{"formula": "monoanion [Ir(OH)5(H2O)]⁻ in water solution", "case": "octahedral, doublet", "xc": "ωB97M-V/SMD//B3LYP-D4 with no outer waters", "lowest Ir–OH Wiberg bond index": 0.55, "maximum Ir–OH Wiberg bond index": 0.56, "Wiberg index of the iridium–water bond": 0.27}